r²SCAN gives a Pb2CdTe3(001) slab (Immm) (13.2 Å film) a surface energy of 0.30 J/m2. TM predicts that a CsMgBi(100) slab (P4/nmm) (5.0 Å film) (remark: doubtful: it includes the strain energy of another functional's geometry) has a surface energy of 0.38 J/m2. GGA-PBEsol gives an YCu4(001) slab (I4/mmm) (4.4 Å film) a surface energy of 1.28 J/m2. r2SCAN+D3(BJ) gives a Sr2RhZn(11-20) slab (R3m) (6.5 Å film) a surface energy of 0.83 J/m2. GGA-PBEsol gives the (001) surface of La2GaTe (Cmcm) (8.7 Å film) a surface energy of 0.92 J/m2. GGA-PBEsol predicts that a CdZn4S2Te3(010) slab (Cm) (8.3 Å film) has a surface energy of 0.33 J/m2. MACE-MPA-0 (machine-learned potential) predicts that the (101) surface of Ti3Rh2Pd (P4/mmm) (11.2 Å film) has a surface energy of 1.98 J/m2. r2SCAN+SOC predicts that a Zr2Mo3Ge4(100) slab (P21/c) (12.8 Å film) (remark: doubtful: it includes the strain energy of another functional's geometry) has a surface energy of 1.63 J/m2. PET-OMat-S (machine-learned potential) predicts that a PtAgCu2(11-20) slab (R-3m) (5.4 Å film) has a surface energy of 1.46 J/m2. MACE-MPA-0 (machine-learned potential) gives a Sc6PtSe2(10-10) slab (P-62m) (6.5 Å film) a surface energy of 0.64 J/m2. r²SCAN gives a NpNi2Ge2(100) slab (I4/mmm) (8.0 Å film) (remark: not the ground state; doubtful: it includes the strain energy of another functional's geometry) a surface energy of 1.36 J/m2. optB88-vdW gives a RbTlAu2I4(001) slab (I222) (13.0 Å film) (remark: doubtful: it includes the strain energy of another functional's geometry) a surface energy of 0.23 J/m2. r2SCAN+rVV10 predicts that a Pd8AuSn2(110) slab (C2/m) (7.8 Å film) has a surface energy of 1.78 J/m2. r2SCAN+SOC gives a BaAgP(11-20) slab (P63/mmc) (11.1 Å film) a surface energy of 0.84 J/m2. PET-OMat-S (machine-learned potential) gives the (100) surface of MnAuZn2 (I-4m2) (6.0 Å film) a surface energy of 1.08 J/m2. GGA-PBEsol predicts that an orthorhombic AgInSe2(100) slab (11.0 Å film) has a surface energy of 0.30 J/m2. HSE06 gives a Sr3GeO(001) slab (Pnma) (7.1 Å film) (remark: doubtful: it includes the strain energy of another functional's geometry) a surface energy of 0.56 J/m2. GGA-PBEsol gives a Sc3NiC4(100) slab (Immm) (3.4 Å film) a surface energy of 2.03 J/m2. LDA predicts that a Cd5S2Se3(100) slab (C2) (14.2 Å film) (remark: doubtful: it includes the strain energy of another functional's geometry) has a surface energy of 0.79 J/m2. r²SCAN predicts that a TiTaFeCo(110) slab (F-43m) (4.2 Å film) (remark: doubtful) has a surface energy of 2.45 J/m2. r2SCAN+D3(BJ)-ATM gives a HfGeO4(110) slab (I41/amd) (11.8 Å film) a surface energy of 1.50 J/m2. LDA predicts that a MgHfBi(100) slab (P4/nmm) (6.5 Å film) (remark: doubtful: it includes the strain energy of another functional's geometry) has a surface energy of 1.25 J/m2. EAM (force field) gives a Fe5PtPd4(110) slab (P4/mmm) (7.6 Å film) a surface energy of 1.89 J/m2. HSE06 gives a CrAl12(001) slab (Im-3) (7.5 Å film) (remark: doubtful: it includes the strain energy of another functional's geometry) a surface energy of 0.98 J/m2. LDA gives the (11-20) surface of KLiS (P63/mmc) (8.3 Å film) (remark: doubtful: it includes the strain energy of another functional's geometry) a surface energy of 0.57 J/m2. HISS+SOC predicts that a TiNb2Mo3(010) slab (Amm2) (4.6 Å film) (remark: doubtful: it includes the strain energy of another functional's geometry) has a surface energy of 2.80 J/m2. GGA-PBEsol gives the (100) surface of NaAcPb2S4 (I4/mmm) (8.9 Å film) a surface energy of 0.40 J/m2. MACE-MPA-0 (machine-learned potential) predicts that an Au5Cu3(110) slab (P4/mmm) (4.0 Å film) has a surface energy of 0.96 J/m2. r2SCAN+SOC gives a Pd4BiAs3(010) slab (Imm2) (18.0 Å film) (remark: doubtful: it includes the strain energy of another functional's geometry) a surface energy of 1.05 J/m2. r²SCAN predicts that the (110) surface of LaScPd2 (P4/mmm) (11.9 Å film) has a surface energy of 0.93 J/m2. HSE06 gives the (110) surface of ZrAuGa (Pnma) (5.2 Å film) (remark: doubtful: it includes the strain energy of another functional's geometry) a surface energy of 1.61 J/m2. GGA-PBEsol predicts that a Ti2Co6B(111) slab (Fm-3m) (8.4 Å film) has a surface energy of 2.99 J/m2.